| crystal | symmetry | case | method | remark | result |
|---|---|---|---|---|---|
| HfNTa | P4/nmm | interstitial helium atom (He_i) | r²SCAN | - | single-atom helium binding energy in the host -3.73 eV; volume change on inserting one He atom 7.1 Å^3; total magnetic moment of the cell with one extra He atom relative to the pristine cell 0.00 Bohr magnetons |
| pyrochlore O7Ti2Y2 | - | interstitial helium atom (He_i) | SCAN | in a cell of 22 atoms | single-atom helium binding energy in the host -1.26 eV; volume change on inserting one He atom 3.2 Å^3 |
| rocksalt CV | - | interstitial helium atom (He_i) | r²SCAN | - | single-atom helium binding energy in the host -6.46 eV; volume change on inserting one He atom 9.1 Å^3; total magnetic moment of the cell with one extra He atom relative to the pristine cell 0.00 Bohr magnetons |
| Al2MgSc | P4/mmm | interstitial helium atom (He_i) | r²SCAN | - | single-atom helium binding energy in the host -2.61 eV; volume change on inserting one He atom 10.2 Å^3; total magnetic moment of the cell with one extra He atom relative to the pristine cell 0.00 Bohr magnetons |
| Hf2C | P-3m1 | interstitial He | r²SCAN | - | single-atom helium binding energy in the host -2.09 eV; volume change on inserting one He atom 3.9 Å^3; total magnetic moment of the cell with one extra He atom relative to the pristine cell 1.73 Bohr magnetons |
| Ni8GeSi7 | P-1 | interstitial He | r²SCAN | - | single-atom helium binding energy in the host -3.71 eV; volume change on inserting one He atom 7.4 Å^3; total magnetic moment of the cell with one extra He atom relative to the pristine cell 0.00 Bohr magnetons |
| NbW5 | Cmmm | interstitial He | r²SCAN | sensitive to the k-mesh | single-atom helium binding energy in the host -5.49 eV |
| Ca2GePt6 | C2/m | interstitial helium atom (He_i) | r²SCAN | in a cell of 18 atoms | single-atom helium binding energy in the host -1.31 eV; volume change on inserting one He atom 4.7 Å^3 |
| Gd2MgO6Pt | P2_1/c | interstitial helium atom (He_i) | r²SCAN | in a cell of 20 atoms | single-atom helium binding energy in the host -1.91 eV; volume change on inserting one He atom 4.1 Å^3 |
| MgSi23 | Pm-3n | interstitial helium atom (He_i) | r²SCAN | - | single-atom helium binding energy in the host -0.04 eV; volume change on inserting one He atom 0.0 Å^3; total magnetic moment of the cell with one extra He atom relative to the pristine cell 0.00 Bohr magnetons |
| S7Sc5 | C2/m | interstitial helium atom (He_i) | r²SCAN | in a cell of 24 atoms | single-atom helium binding energy in the host -1.12 eV; volume change on inserting one He atom 6.3 Å^3 |
| Rh2Si3Y3 | Cmcm | interstitial helium atom (He_i) | r²SCAN | in a cell of 32 atoms | single-atom helium binding energy in the host -1.09 eV; volume change on inserting one He atom 3.0 Å^3 |
| Ta3S2 | Aem2 | interstitial He | r²SCAN | - | single-atom helium binding energy in the host -0.40 eV; volume change on inserting one He atom 3.5 Å^3; total magnetic moment of the cell with one extra He atom relative to the pristine cell 0.00 Bohr magnetons |
| Ge2Mg5Sr | Immm | interstitial helium atom (He_i) | r²SCAN | - | single-atom helium binding energy in the host -1.14 eV; volume change on inserting one He atom 8.5 Å^3; total magnetic moment of the cell with one extra He atom relative to the pristine cell 0.00 Bohr magnetons |
| HfZr4N | C2/c | interstitial He | r²SCAN | in a cell of 12 atoms | single-atom helium binding energy in the host -2.32 eV; volume change on inserting one He atom 6.7 Å^3 |
| rocksalt OSr | - | interstitial helium atom (He_i) | r²SCAN | in a cell of 16 atoms | single-atom helium binding energy in the host -1.20 eV; volume change on inserting one He atom 5.0 Å^3 |